WC-type TaC [P-6m2] | WC | calculated band gap 0.00 eV
Hf2CoNi [P21/m] | DFT-r2SCAN | calculated band gap 0.00 eV
Pt3Rh3Mg4In2 [No. 123], 1:1 superlattice | DFT-HSE06 | calculated band gap 0.00 eV
MnCo3Al4 [No. 123] | DFT (LDA) | calculated band gap 0.00 eV
AlInSe2 [No. 59], 2:2 superlattice | DFT-HSE06 | calculated band gap 0.55 eV
Ba2CuZn4Ge3 [P-4m2] | DFT (LDA) | calculated band gap 0.00 eV
HfSc2Cu [No. 123] | PBEsol+SOC | calculated band gap 0.00 eV
In2SeS, isolated sheet | r2SCAN+rVV10 | calculated band gap 2.13 eV
Hf3Nb3Sn2 [No. 155], 1:1 superlattice | BLYP | calculated band gap 0.00 eV
lutetium oxybromide (LuOBr), isolated sheet, parallel-stacked bilayer, Br on top of Lu | rVV10 | calculated band gap 3.64 eV
Zn4SSeTe2 [No. 82] | DFT-HSE06 | calculated band gap 2.27 eV
nickel disilicide (NiSi2) [No. 225] | HISS | calculated band gap 0.00 eV
Fe2CuCo2NiGa2 [P-4m2] | DFT (LDA) | calculated band gap 0.00 eV
FeNiZn4CdAg [No. 25], 2:2 superlattice | PBEsol+DMFT | calculated band gap 0.00 eV
β-cristobalite-type germanium dioxide [No. 122] | QSGW | calculated band gap 8.58 eV; vs observed: GeO2 (rutile, P42/mnm): band gap 4.68 eV
NbFeCo4 [No. 216] | DFT-HSE06 | calculated band gap 0.00 eV